r2SCAN+rVV10 predicts that a single Ag adatom at a close-packed step on Ag(100) has a d(Ag)_min at the bottom of the step of 2.74 angstrom, a Bader partial charge at the base of the step of -0.02 e and an absolute value of the Hirshfeld magnetic moment at the step's foot of 0.00 μ_B.